Calculated properties

DFT-r2SCAN run on Ge, Bi substitutional neighboring a C substitutional, at the experimental lattice parameters, charge state -1 finished: QTAIM charge of a single Ge atom 2.5 Å away from the defect centre = 0.39 e, average Bader charge of 2 Ge atoms 2.6 Å from the defect center = 0.41 e, QTAIM charge of a single Ge atom 3.5 Å away from the defect centre = -0.07 e, average Bader charge of 2 Ge atoms 3.6 Å from the defect center = -0.08 e, average Bader charge of 5 Ge atoms 3.9 Å from the defect center = -0.02 e, QTAIM charge of a single Ge atom 4.6 Å away from the defect centre = -0.01 e